DFT results

crystal	symmetry	system	functional	remark	result
(100) tetragonal In₂GeSTe₂ surface	I4mm	8.4 Å film	vdW-DF2	doubtful: it includes the strain energy of another functional's geometry	E_surf 0.03 J/m2
(001) tetragonal Co₈Al surface	I4/mmm	7.0 Å film	HSE06 hybrid DFT	doubtful: the cells may be in different spin or electronic states, so their differences needn't come from the stated change	density of states N(E) averaged over approximately EF ± 0.2 eV 0.184 states/eV per atom; DOS spin polarization near EF 35.05 %; largest single-site spin moment (m_max) 2.109 Bohr magnetons
Cd2Hg2ZnSe4S	Cm	-	PBEsol+D3	doubtful: it includes the strain energy of another functional's geometry	formation energy from the elements -0.42 eV atom⁻¹
tetragonal Fe₁₂CoNiPt₂	I4/mmm	-	PET-OMat-S (machine-learned potential)	-	Debye temperature from elastic wave velocities 356.3 K
triclinic Sn₂PbSi₃C₄Ge₂	P1	-	WC	-	density of states N(E) averaged over approximately EF ± 0.4 eV 0.203 states/eV per atom
(0001) rhombohedral NbMo₆ surface	R-3m	19.1 Å film	DFT-LDA	doubtful: it includes the strain energy of another functional's geometry	E_surf 3.61 J/m2
triclinic Ca₂CrN₃	P-1	-	HISS	-	calculated minimum direct band gap 2.741 eV
(010) orthorhombic ScWO₄ surface	Cmmm	6.9 Å film	MS-PBEl	doubtful: it includes the strain energy of another functional's geometry	E_surf 0.55 J/m2
orthorhombic K₂CuBr₃	Pnma	neutral K-site vacancy (7-fold site), 48-atom cell	HSE06 hybrid DFT	-	calculated largest eigenvalue gap in the neighborhood of the Fermi level 3.404 eV; calculated highest occupied to lowest unoccupied eigenvalue gap 0.000 eV; net μ_spin per cell 1 Bohr magnetons; largest single-site spin moment (m_max) 0.145 Bohr magnetons
fcc Fe	Fm-3m	Pt substituting for Fe, 1 in 27	r2SCAN meta-GGA	-	lattice parameter along the a axis 3.668 Å; average distance from the dopant site to its 12 nearest neighbors 2.625 Å; relative change in volume per atom 1.256 %
monoclinic Y₂Ag₂Mg₂Ga	Cm	-	DFT (PBEsol)	-	density of states N(E) averaged over approximately EF ± 0.4 eV 0.636 states/eV per atom; Voigt–Reuss–Hill shear modulus 25.94 GPa; VRH-averaged elastic modulus E 69.02 GPa; ω_max(Γ) of the simulation cell 298.9 cm-1; Y₂Ag₂Ga₃–Y₂Ag₂Mg₃ mixing energy (C2/m endmembers as reference) 7.657 meV/atom; VRH Poisson's ratio 0.330
cubic Ti₃SnC	Pm-3m	-	DFT-LDA	-	calculated energy band gap 0.00 eV
tetragonal YPd₄P₂	P4₂/mnm	neutral antisite Pd on the P sublattice, 28-atom cell	optB88-vdW	-	density of states N(E) averaged over approximately EF ± 0.4 eV 0.571 states/eV per atom
Cs2TaBr6	Fm-3m	(110) surface, 11.3 Å film	SOGGA	-	density of states N(E) averaged over approximately EF ± 0.2 eV 1.245 states/eV per atom
hexagonal MgIn₂	P-62m	-	PET-OMAD-S (machine-learned potential)	-	formation energy from the elements -0.05 eV atom⁻¹
(110) tetragonal ScTiO surface	P4/nmm	6.6 Å film	DFT-LDA	-	density of states N(E) averaged over approximately EF ± 0.2 eV 0.891 states/eV per atom